formula  symmetry  system  method  surface energy referenced to the bulk and molecular H$_2$ [J/m^2]
hexagonal-diamond Ge  P6$_3$/mmc  (10$\bar{1}$0) facet, 13.9 Å film, hydrogen-capped  PET-OMat-S+D3(BJ) (machine-learned potential)  0.398